Simulation summary

formula	system	functional	remark	result
Ge(111), with one H on each top Ge atom, after adsorbing 9.6 H per nm²	1.25 nm² cell	r²SCAN+rVV10	a rebuilt layer, which a real surface needn't reach; from a provisional projection	mean ICOHP of the intact back bonds to Ge before the modification (lifted surface Ge bonded to 2 H of the added atoms) -5.29 eV; mean ICOHP of the intact back bonds to Ge after the modification (lifted surface Ge bonded to 2 H of the added atoms) -5.37 eV
HCl-covered rutile GeO$_2$(110) (2.8 HCl/nm², initially bare)	1.07 nm² supercell	r²SCAN+rVV10	from a provisional projection; sensitive to the slab's thickness	mean ICOHP of the intact back bonds to Ge before the modification (surface O bonded to 1 H of the added atoms) -7.64 eV; mean ICOHP of the intact back bonds to Ge after the modification (surface O bonded to 1 H of the added atoms) -5.31 eV